Simulation summary

Crystal & Space group & System & Functional & Remark & Substitution energy [eV] \\
\hline
ZrSn3S6Te2 & Cm & P substituting for S (site 2 of 4), 1 in 12 & PET-OMat-S (machine-learned potential) & - & 1.31 \\
In3Te4 & #166 & Pb on the In site (Pb_In) (site 1 of 2), 1 in 12 & PET-OMAD-S (machine-learned potential) & doubtful: it includes the strain energy of another functional's geometry & 0.11 \\